Calculated properties

r2SCAN ΔSCF on r2SCAN+rVV10 geometries gives a Hf atom (bonded to 3 N and 5 C, and to O of the surface) of intact adsorbed HfCp(NMe2)3 on pristine am-InGaZnO₄ surface (surface concentration Γ = 0.86 nm⁻²) (remark: not checked against measurements; one small patch, and a learned potential made the glass; less sure for a transition metal in a compound) a ΔBE(Hf 4f7/2) relative to Hf bonded to 3 N and 5 C in HfCp(NMe2)3(g) of 1.39 eV, an initial-state part of the Hf 4f7/2 shift (relative to Hf bonded to 3 N and 5 C in gaseous HfCp(NMe2)3) of 2.32 eV and a final-state (screening) part of the Hf 4f7/2 shift (relative to Hf bonded to 3 N and 5 C in gaseous HfCp(NMe2)3) of -0.93 eV.

DD-PBE0 on HSE06 geometries predicts that substitutional B on the Si site complexed with substitutional Ga on the Si site in α-quartz silicon(IV) oxide (P3₂21) (spin-1/2 center with charge -1 and roughly C1 symmetry) has a net unpaired spin on all boron atoms combined of -0.01 electrons, a net unpaired spin on all gallium atoms combined of -0.01 electrons, a net unpaired spin on all oxygen atoms combined of 1.02 electrons and a net unpaired spin on all silicon atoms combined of 0.00 electrons.

DD-r2SCAN predicts that substitutional Ti on the Hf site in baddeleyite-type hafnium dioxide (net spin moment: 1 μB for charge -1, 2 μB for charge -2) (remark: such values missed their lab check) has a Franck–Condon energy EFC in final charge state -1, from the ground-state geometry of initial charge state -2 of 0.98 eV, a Huang–Rhys factor for lattice relaxation after the charge-state change -2 → -1, evaluated in charge state -1 of 16, an accepting-mode phonon energy ħΩ for charge state -1, along the -1/-2 configuration coordinate of 54 meV, a Franck–Condon energy EFC in final charge state -2, from the ground-state geometry of initial charge state -1 of 0.91 eV, a Huang–Rhys factor for lattice relaxation after the charge-state change -1 → -2, evaluated in charge state -2 of 16 and an accepting-mode phonon energy ħΩ for charge state -2, along the -1/-2 configuration coordinate of 50 meV.

r2SCAN meta-GGA gives N-covered hcp Ru(10-11), coverage of one N atom per surface cell (cleavage plane chosen to leave the surface layer 0.34 Å above the adjacent layer, periodic surface cell of 105 Å²) (remark: not checked against measurements) a share of surface-reflected electrons that conserve k∥ of 0.68 and an interband reflection fraction for electrons of 0.57.

HSE06 hybrid DFT gives interstitial Ca in Si (elemental silicon) (charge +1, spin 1/2, about C3v symmetry, nucleus: Si with 4 Si at 2.31 to 2.51 Å and 1 Ca at 2.55 Å, 2.55 Å from the atom with the most spin) (remark: probably depends on the cell's size; the isotropic part lacks core polarization) a ²⁹Si A-tensor principal component of least magnitude of -116 MHz, a middle principal silicon-29 HFC value by magnitude of -116 MHz and a ²⁹Si A-tensor eigenvalue of greatest magnitude of -123 MHz.